First-principles data

the reaction MoO(OH)Br2* + H* → MoOBr2* + H2O* on Si-terminated Mo5Si3(110) by rev-vdW-DF2 (remark: this method missed its lab check; only an estimate, as no saddle converged) => transition-state energy relative to the separately adsorbed reactants 1.82 eV
the reaction HCl* + O* → OH* + Cl* on Al/Ru-terminated RuAl(110) by r2SCAN+rVV10//rev-vdW-DF2 (remark: the same calculation in rev-vdW-DF2 missed its lab check; the slab's lower magnetic state isn't used; the top lies below the separated reactants or products) => transition-state energy relative to the separately adsorbed reactants -0.06 eV
conversion of adsorbed RhCl(PF3)2 and adsorbed silicon into adsorbed Rh(PF3)2 and adsorbed SiCl on Rh(211) by optB88-vdW//rev-vdW-DF2 (remark: the same calculation in rev-vdW-DF2 missed its lab check; a bond is so stretched that an adsorbate may be little more than its pieces; a lower path, on which other bonds change too, may exist; the barrier may be far too high, as the path may not begin at the reactant's lowest pose) => transition-state energy relative to the separately adsorbed reactants 1.52 eV
the reaction MoCp(CO)2(NO)* + O* → Mo(CO)2(NO)* + cyclo[CH(O)CHCHCHCH]* on Mo(321) precovered with 10.8 O per nm², 1.67 nm² cell by RPBE//rev-vdW-DF2 (remark: the surface itself rearranges; the layer rearranges into a higher form than its reference, and a lower one may exist; only an estimate, as no saddle converged) => transition-state energy relative to the separately adsorbed reactants 5.19 eV
surface step TaBr5* + Si* → TaBr4* + SiBr* on the Si-terminated TaSi2(10-12) surface carrying 11.8 preadsorbed Si per nm², 1.53 nm² cell by r2SCAN+rVV10//rev-vdW-DF2 (remark: the same calculation in rev-vdW-DF2 missed its lab check on clean surfaces' barriers; the surface itself rearranges) => transition-state energy relative to the separately adsorbed reactants 0.83 eV
the reaction Co(tmeda)Cl2* + SiH3* → Co(tmeda)Cl* + SiH3Cl* on Co/Si-terminated CoSi2(110), tmeda: tetramethylethylenediamine by optB88-vdW//rev-vdW-DF2 (remark: the same calculation in rev-vdW-DF2 missed its lab check; only an estimate, as no saddle converged; further bonds break past the saddle) => transition-state energy relative to the separately adsorbed reactants 0.63 eV
the reaction Pt(MeCp)* + O* → Pt(cyclo[C(CH2)CHCHCHCH])* + OH* on Pt(111) by r2SCAN+rVV10//rev-vdW-DF2 (remark: the same calculation in rev-vdW-DF2 missed its lab check; the barrier may be too low, as DFT didn't follow the whole path) => transition-state energy relative to the separately adsorbed reactants 1.05 eV
conversion of adsorbed CH3NC(CH3)NCH2 and adsorbed oxygen into adsorbed CH3NC(CH3)NCH and adsorbed OH on Cu(111) by rev-vdW-DF2 (remark: this method missed its lab check) => transition-state energy relative to the separately adsorbed reactants 0.80 eV
surface step MoCl5* + Si* → MoCl4* + SiCl* on the Si-terminated Mo3Si(110) surface carrying 8.9 preadsorbed Si per nm², 1.35 nm² cell by r2SCAN+rVV10//rev-vdW-DF2 (remark: the same calculation in rev-vdW-DF2 missed its lab check on clean surfaces' barriers; it may split as it lands) => transition-state energy relative to the separately adsorbed reactants 0.91 eV
the reaction Hf(MeCp)N* + H* → HfN* + MeCpH* on Hf/N-terminated HfN(100), MeCpH: 1-methylcyclopentadiene by RPBE//rev-vdW-DF2 (remark: close to its periodic image, so may depend on the cell's size; the path's real top is probably higher; only an estimate, as no saddle converged) => transition-state energy relative to the separately adsorbed reactants 2.03 eV
conversion of adsorbed N2H4 and adsorbed fluorine into adsorbed NH2NH and adsorbed HF on Ir(100) by optB88-vdW//rev-vdW-DF2 (remark: the same calculation in rev-vdW-DF2 missed its lab check; a lower minimum lies just before the saddle) => transition-state energy relative to the separately adsorbed reactants 0.25 eV
step RuCl4* + H* → RuCl3* + HCl* on Ru(0001) with a preadsorbed H coverage of 11.8 nm⁻², 1.02 nm² cell by rev-vdW-DF2 (remark: this method missed its lab check on clean surfaces' barriers; the barrier may be too high, as the path starts above the reactants' lowest state; the barrier may be too low, as DFT didn't follow the whole path; DFT didn't follow the whole path) => transition-state energy relative to the separately adsorbed reactants 2.25 eV
reaction SiN(CH3)2* + H* → HN(CH3)2* + Si* on Ni/Si-terminated NiSi(010) (axes b < a < c) by rev-vdW-DF2 (remark: this method missed its lab check; the saddle is only one stage's, and another may be higher; DFT didn't follow the whole path) => transition-state energy relative to the separately adsorbed reactants 1.65 eV
reaction Ni(tmeda)Cl2* + O* → Ni(CH3N(CH3)CH2CHN(CH3)CH3)Cl2* + OH* on Ni(111), tmeda: tetramethylethylenediamine by r2SCAN+rVV10//rev-vdW-DF2 (remark: the same calculation in rev-vdW-DF2 missed its lab check; the barrier may be far too high, as the path may not begin at the reactant's lowest pose; only an estimate, as no saddle converged) => transition-state energy relative to the separately adsorbed reactants 1.97 eV
Mo(NH2)Br3* + H* → Mo(NH2)Br2* + HBr* on the Mo/N-terminated β-Mo2N(001) surface by rev-vdW-DF2 (remark: this method missed its lab check; the path's real top is probably higher; only an estimate, as no saddle converged) => transition-state energy relative to the separately adsorbed reactants 2.52 eV
elementary step Al(N(CH3)2)2(a) + CuI(a) → Al(N(CH3)2)2I(a) + Cu(a) on Al/Cu-terminated η2-CuAl (001) (axes b < c < a) by rev-vdW-DF2 (remark: this method missed its lab check) => transition-state energy relative to the separately adsorbed reactants 0.79 eV
reaction WH2Cp2* + O* → WH2(cyclo[CCHCHCHCH])(Cp)* + OH* on W(110) by optB88-vdW//rev-vdW-DF2 (remark: the same calculation in rev-vdW-DF2 missed its lab check; an adsorbate's ring lies on the surface, and has nearly left its metal) => transition-state energy relative to the separately adsorbed reactants 1.58 eV